Simulation summary

OFR2 run on ZrGe2 (zirconium digermanide) (I4/mmm, no. 139) finished: electronic density of states near the Fermi level (within about 0.2 eV) = 0.997 states/eV per atom, average band velocity magnitude at E_F = 3.881 10⁵ m/s, energy per atom referenced to the P6222 structure = 196.5 meV per atom
r2SCAN meta-GGA run on Ag2CuIn2 (C2/m), +3% biaxial strain in the (010) plane finished: electronic density of states near the Fermi level (within about 0.2 eV) = 0.297 states/eV per atom, strain energy E_s = 10.66 meV per atom, average in-plane stress (tensile positive) = 2.812 GPa
DFT-LDA run on Pt2Hg3Se2Te3 (C2/m) finished: electronic density of states near the Fermi level (within about 0.2 eV) = 0.464 states/eV per atom
vdW-DF2 run on B2 plutonium telluride finished: electronic density of states near the Fermi level (within about 0.2 eV) = 1.326 states/eV per atom, average band velocity magnitude at E_F = 1.467 10⁵ m/s, electron spin polarization in an energy window around E_F = 95.73 %, Voigt–Reuss–Hill shear modulus = 21.06 GPa, Hill-averaged Young's modulus = 54.46 GPa, C11 = 81.62 GPa
WC run on FeAuSb4 (P2/m, no. 10) finished: electronic density of states near the Fermi level (within about 0.2 eV) = 0.537 states/eV per atom
DFT (PBEsol) run on NbV3Mo2Si2 (Pmm2, no. 25), +1.5% axial strain along [010] at fixed cross-section finished: electronic density of states near the Fermi level (within about 0.2 eV) = 0.688 states/eV per atom, strain energy E_s = 4.067 meV per atom, uniaxial stress (tension positive) = 6.050 GPa
SCAN run on WSnS2Se2 (P3m1, no. 156) finished: electronic density of states near the Fermi level (within about 0.2 eV) = 0.236 states/eV per atom
r2SCAN+rVV10 run on Sn3S2Se2Te2 (P3m1, no. 156), fixed Pt3S2Se2Te2 cell finished: electronic density of states near the Fermi level (within about 0.2 eV) = 0.235 states/eV per atom
optPBE-vdW run on Ag2Au3In (C2, no. 5) finished: electronic density of states near the Fermi level (within about 0.2 eV) = 0.332 states/eV per atom
r2SCAN meta-GGA run on Sb2InSn (P4/mmm, no. 123), (001) biaxial strain, ε = -1% (remark: doubtful: the k-mesh, or the interpolation on it, may be too coarse) finished: electronic density of states near the Fermi level (within about 0.2 eV) = 0.482 states/eV per atom, average band velocity magnitude at E_F = 8.838 10⁵ m/s
WC run on Ba2CaReO6 (I4/m) finished: electronic density of states near the Fermi level (within about 0.2 eV) = 0.442 states/eV per atom
DFT (PBEsol) run on LaY2Co2B2O3 (I4/mmm), +0.5% biaxial strain in the (001) plane finished: electronic density of states near the Fermi level (within about 0.2 eV) = 0.357 states/eV per atom, strain energy E_s = 0.637 meV per atom, average in-plane stress (tensile positive) = 1.778 GPa
r2SCAN+SOC run on NiAs-type PtSb finished: electronic density of states near the Fermi level (within about 0.2 eV) = 0.449 states/eV per atom, average band velocity magnitude at E_F = 7.237 10⁵ m/s
r2SCAN meta-GGA run on Pt2Pb3 (P-3m1, no. 164) finished: electronic density of states near the Fermi level (within about 0.2 eV) = 0.425 states/eV per atom
LDA (VWN) run on HfPdNiAl (F-43m, no. 216) finished: electronic density of states near the Fermi level (within about 0.2 eV) = 0.658 states/eV per atom, average band velocity magnitude at E_F = 4.200 10⁵ m/s
r2SCAN meta-GGA run on TiRu7 (Fm-3m, no. 225) finished: electronic density of states near the Fermi level (within about 0.2 eV) = 1.058 states/eV per atom